First-principles data

Hg2CdO2(SO4) (P-1) by hybrid DFT (HSE06) => theoretical bandgap 3.08 eV
gamma-Ca2GeO4 by PBE0 => static dielectric constant κ 7.8
rhombohedral Cr3N2 (R-3c, No. 167) by DFT (r2SCAN) => bulk modulus B_0 182 GPa
hexagonal Nb3TiS6 (P6322, No. 182) by DFT (r2SCAN) (remark: only rough, in a semimetal) => middle principal plasma frequency normalised by the highest 0.96
Co3Pt8 (C2/m), (112) surface by DFT (r2SCAN) => γ_surf 1.87 J/m^2
cubic AlInSc2 (Fm-3m, No. 225) by G0W0@r2SCAN => inelastic lifetime τ of 2 eV electrons in the G0W0 approximation 2.6 fs, electron λ_inel (2 eV, G₀W₀) 0.8 nm, electron λ_inel (5 eV, G₀W₀) 0.48 nm, quasihole lifetime at 2 eV from one-shot GW 5.5 fs, hole λ_inel (2 eV, G₀W₀) 3.5 nm
Cu2Te3 (C2/m) by hybrid DFT (HSE06) => theoretical bandgap 0.00 eV
CuMg2IrO6 (R3) by DFT (r2SCAN) => formation energy from the elements -1.60 eV per atom
triclinic GaZn3AgS5 (P1, No. 1) by hybrid DFT (HSE06) => theoretical direct band gap 2.80 eV, theoretical band-gap energy (incl. SOC) 2.79 eV, crystallographic density D_x 4.28 g/cm³, formation energy with respect to competing phases 12 meV per atom
tetragonal SrNi2As2O8 (I41cd, No. 110) by r2SCAN+U => largest atomic magnetic moment 1.70 μB, μ_0M 0.00 T, lowest energy among non-FM spin configurations, referenced to FM -6 meV per magnetic atom
monoclinic BiAg5O4 (P21/c, No. 14), wavelength: 248, thickness: 2000, diameter: 50, bias: 3, gap: HSE06, bands: semilocal by AMSET (on r2SCAN's bands) => electron mobility in the photodiode 2.6 cm²/Vs, mobility μ_p of holes in the photodiode material 3.5 cm²/Vs
cubic Ga7Ni3 (Im-3m, No. 229) by hybrid DFT (HSE06) => theoretical bandgap 0.00 eV
tetragonal Rh5TaTi6 (P4/mmm, No. 123) by DFT (r2SCAN) => mean atomic volume 15.2 Å³/atom
tetragonal Tl2GeTe5 (P4/mbm, No. 127) by hybrid DFT (HSE06) => theoretical bandgap 0.19 eV; vs experiment: band gap = 0.17 eV (Seebeck curve shape)
orthorhombic Pb4Au (Ccce, No. 68) by DFT (r2SCAN) => modulus of elasticity in shear 8 GPa, modulus of elasticity in tension 22 GPa
orthorhombic Ba2SiO4 (Pnma) by r2SCANh => static dielectric constant κ 15.6
monoclinic WMnO4 (P2/c, No. 13), temperature: 300 by hybrid DFT (HSE06) => relative contribution of four-phonon processes to the scattering of heat-carrying modes at 300 K, from the Boltzmann transport equation with HSE06 6.7 %, phonon mean free path at 50% cumulative lattice thermal conductivity at 300 K (BTE, HSE06) 12.9 nm
tetragonal Y4S5 (I4/m, No. 87) by r2SCAN+rVV10 => formation energy from the elements -2.40 eV per atom
monoclinic WCu2O5 (C2/m, No. 12) by r2SCAN+U => MFP above which phonons contribute half of κ_L at 300 K from the Boltzmann transport equation with r²SCAN+U 7.1 nm, 4-phonon to total scattering rate ratio τ_4ph⁻¹/τ_tot⁻¹ for heat-carrying modes (phonon BTE, r2SCAN+U, 300 K) 26.4 %
hexagonal MnCsH3 (P63/mmc, No. 194) by hybrid DFT (HSE06) => theoretical bandgap 2.64 eV
RbBi2 (Fd-3m), (331) surface by r2SCAN+rVV10 => γ_surf 0.33 J/m^2
hexagonal Zr2CAs (P63/mmc, No. 194), (10-10) face by DFT (PBEsol) => work function 4.28 eV
ZrGa (I41/amd) by DFT (r2SCAN) => formation energy from the elements -0.73 eV per atom
tetragonal Sn2HgBeAs4 (I-42m, No. 121) by r2SCAN+rVV10 => formation energy from the elements -0.14 eV per atom